4H-carborundum, antimony at the carbon position, 4H, hexagonal carbon site, +1 charge state, defect density 1e20 cm⁻³, electron-phonon scattering neglected, isotropic average | PBEsol (partly with r²SCAN force constants) + T-matrix and Boltzmann transport (remark: the same calculation in r2SCAN missed its lab check on dopants that give free carriers; the defect's scattering is probably a little low; from a small supercell, whose images affect the defect strongly) | lattice thermal conductivity reduction at 300 K: 68 % | 300 K thermal resistivity rise due to defects: 4.9 m K/kW